Calculated properties

## Al2AuAgO4 [P-6m2, No. 187]
r2SCAN results
elastic constant (C11): 323 GPa
elastic constant (C12): 97.4 GPa
elastic constant (C13): 84.4 GPa
elastic constant (C33): 510 GPa
elastic constant (C44): 23.1 GPa

## CaAu2F8 [I422]
r2SCAN results
elastic constant (C11): 51.4 GPa
elastic constant (C12): 31.4 GPa
elastic constant (C13): 30.2 GPa
elastic constant (C33): 73.5 GPa
elastic constant (C44): 22.4 GPa
elastic constant (C66): 23.0 GPa

## Cr4FeMgO8 [Cm, No. 8]
r²SCAN+U and HSE06 results
elastic constant (C46): 24.7 GPa

## GaZn2O2N [Cmc2_1, No. 36]
r2SCAN results
elastic constant (C11): 245 GPa
elastic constant (C12): 126 GPa
elastic constant (C13): 104 GPa
elastic constant (C22): 252 GPa
elastic constant (C23): 102 GPa
elastic constant (C33): 281 GPa